First-principles data

| compound | symmetry | system | method | remark | result |
|---|---|---|---|---|---|
| Pd2GeO6 | - | neutral O vacancy (next to 3 Pd) in a sheet, 27-atom cell, from the pure elements | DFT (PBEsol) | - | formation energy 1.79 eV |
| Ba$_2$Pt$_3$PdGa$_4$ | #21 | lithium atom occupying a gallium lattice site (site 2 of 3), 1 in 12 | PET-OMAD-S (machine-learned potential) | - | energy of substitution 0.34 eV |
| Pb4O2SBr2 | C2/m | (010) surface, 4.1 Å film | r2SCAN+rVV10 | - | EA 2.76 eV |
| Ta2NbSbO10 | Cm | N substituting for O (site 2 of 8), 10% N | DFT (PBEsol) | doubtful: two programs disagree under PBEsol | maximum site-projected spin moment 0.514 μ_B |
| GdPdSb | #186 | - | PBEsol+U+SOC | - | calculated band gap 0.00 eV |
| Zr$_4$CrZn$_3$ | #123 | (1 1 0) surface, 9.3 Å film | DFT (PBEsol) | - | near-Fermi-level density of states (DOS, window half-width ≈ 0.2 eV) 0.929 states/eV per atom; spin polarization near E$_F$ -16.92 %; maximum site-projected spin moment 2.054 μ_B |
| YbZn$_2$As$_2$ | #164 | (11$\bar{2}$0) surface, 8.3 Å film | DFT (PBEsol) | - | calculated band gap 0.15 eV |
| Hf4NiGe4 | C2/m | - | PET-OMat-S (machine-learned potential) | - | ΔE$_f$ -0.64 eV atom⁻¹ |
| TiMo$_5$Al$_2$ | #115 | zinc atom occupying an aluminum lattice site, 25% Zn | DFT-LDA | - | near-Fermi-level density of states (DOS, window half-width ≈ 0.4 eV) 0.803 states/eV per atom |
| La$_3$YO$_6$ | #187 | fluorine atom occupying an oxygen lattice site, 1 in 18 | r2SCAN+SOC | - | calculated largest eigenvalue gap in the neighborhood of the Fermi level 1.985 eV; calculated HOMO-LUMO energy gap ΔE$_{HL}$ 0.000 eV |
| alpha-CuAlBr$_4$ | #112 | (1 0 1) surface, 15.0 Å film | DFT (r2SCAN) | - | EA 2.94 eV |
| MgMo$_4$Ir$_5$ | #123 | (1 1 0) surface, 7.8 Å film | DFT-LDA | - | work function Φ 4.58 eV |
| Hf$_2$TiS$_5$Se | #8 | two-dimensional crystal, 1 layer | HISS | - | calculated minimum direct energy gap 1.743 eV |
| La$_6$GeAs$_3$S$_2$ | #2 | aluminum atom occupying an arsenic lattice site (site 2 of 2), 1 in 9 | DFT (PBEsol) | - | energy of substitution 3.67 eV |
| geikielite (MgTiO3) | R-3 | Y substituting for Mg, 1 in 8 | DFT (r2SCAN) | - | lattice parameter along the a axis 5.103 angstrom; c lattice constant 14.00 angstrom; average distance from the dopant site to its 6 nearest neighbors 2.237 angstrom; ΔV$_{atom}$/V$_{atom}$ 2.807 % |
| Hf$_2$Ni$_{12}$P$_7$ | #174 | tantalum atom occupying a hafnium lattice site (15-fold site), 1 in 4 | DFT (r2SCAN) | - | energy of substitution 1.57 eV |
| Ca$_4$Al$_2$N | #141 | (1 1 0) surface, 8.5 Å film | DFT (PBEsol) | - | specific surface energy 0.97 J/m² |
| ordered Hf$_{0.5}$Zr$_{0.5}$SiC$_2$ | #156 | - | DFT (r2SCAN) | - | strong-absorption edge at α = 10 × 10⁴ cm⁻¹ 1.249 eV; R at 589 nm 27.43 %; n(589 nm) 2.831; absorption index k at 589 nm 0.963; n(193 nm) 2.673; absorption index k at 193 nm 2.093 |
| V2OF4 | P-1 | neutral F vacancy (3-fold site), 28-atom cell, from the pure elements | DFT (r2SCAN) | - | formation energy 6.11 eV |
| Ga$_3$Al$_2$N$_2$P$_3$ | #8 | neutral gallium vacancy (site 1 of 3), 30-atom cell, from the pure elements | DFT (r2SCAN) | - | formation energy 3.81 eV |
| AuCuSn$_2$ | #2 | antimony atom occupying a tin lattice site (site 3 of 3), 1 in 12 | vdW-DF-cx | doubtful: it includes the strain energy of another functional's geometry | energy of substitution 0.26 eV |
| CaHfIr | #129 | (1 0 0) surface, 11.2 Å film | TM | - | work function Φ 3.34 eV |
| Mn$_3$Co$_4$Ga | #139 | (1 0 0) surface, 7.9 Å film | DFT (r2SCAN) | - | specific surface energy 2.20 J/m² |
| ordered Sn$_{0.5}$Ge$_{0.5}$Bi$_2$Te$_4$ | #8 | two-dimensional crystal, 1 layer | HSE06@PBE | doubtful | EA 4.76 eV |
| RuNbO$_4$ | #109 | (1 1 0) surface, 4.8 Å film | DFT (PBEsol) | - | IP 6.59 eV |
| Na$_3$Ba$_3$As$_2$Bi | #189 | - | DFT (PBEsol) | - | softest optical mode frequency at q = 0 (negative if unstable) 57.22 cm^-1 |
| Ba$_4$Cu$_3$O$_6$Se | #229 | - | DFT-LDA | - | near-Fermi-level density of states (DOS, window half-width ≈ 0.4 eV) 0.174 states/eV per atom |
| PbCdSn$_2$Te$_4$ | #12 | (0 1 0) surface, 11.1 Å film | HISS | - | calculated minimum direct energy gap 0.826 eV |
| In$_2$Ga$_2$Al$_3$P$_7$ | #160 | neutral indium vacancy (site 1 of 2), 42-atom cell | PBEsol+SOC | doubtful: the moment doesn't fit the electron count, so bands are partly filled on this k-mesh | total spin moment m$_s$ of the cell 1.214 μ_B; maximum site-projected spin moment 0.286 μ_B; largest absolute orbital contribution to an atom's magnetic moment 0.002 μ_B |
| LaPtGe2 | Cmcm | (001) surface, 11.0 Å film | DFT (r2SCAN) | - | specific surface energy 1.01 J/m² |
| In5Ga2PSb6 | R3m | Sn substituting for In (site 4 of 5), 20% Sn | B3LYP | - | calculated HOMO-LUMO energy gap ΔE$_{HL}$ 0.000 eV |
| Hf$_3$ZnO | #63 | - | vdW-DF-C09 | doubtful: it includes the strain energy of another functional's geometry | ΔE$_f$ -1.26 eV atom⁻¹ |